DFT results

Within r2SCAN meta-GGA, Hf₆Zr₂C₄N (space group C2/m, #12) is found to have a ρ of 11.06 g/cm^3, a mean NN distance of 2.266 Å, a unit-cell parameter a of 11.34 Å, a unit-cell parameter b of 6.532 Å, a unit-cell edge length c of 6.465 Å and a conventional-cell β of 124.4 °. Within SevenNet-0 (machine-learned potential), YNb2O6 (space group C2/m) is found to have a heat of formation of -2.84 eV/atom. Within HSE06 hybrid DFT, CsRb₃C₄O₄ (space group Amm2, #38) is found to have a mean separation ⟨d⟩ between rubidium and its 9 closest neighbors of 3.092 Å. Within HSE06 hybrid DFT, the AgSn₂Bi(010) surface (space group P2₁/m, #11) (thickness t = 13.0 Å) is found to have an electronic DOS in a window of about ±0.2 eV centered on the Fermi energy of 0.521 states/eV per atom. La₂Pd₂Si₃Ge (space group Amm2, #38) was studied in HSE06 hybrid DFT, where its calculated E_gap equals 0.00 eV. Bi on the P site in K₂AuP (space group Cmcm, #63) (1 out of 8) was studied in DFT (PBEsol), where its substitutional energy equals 0.57 eV. A neutral Sc vacancy (7-fold site) in Sc3Ge4 (space group Cmcm) (42-atom cell, Sc-rich) was studied in r2SCAN+rVV10, where its defect formation energy equals 3.54 eV. Within DFT-LDA, Sc substituting for Hf in HfZrSSe3 (space group P-3m1) (1 in 8) (remark: doubtful: it includes the strain energy of another functional's geometry) is found to have a substitutional energy of -0.04 eV.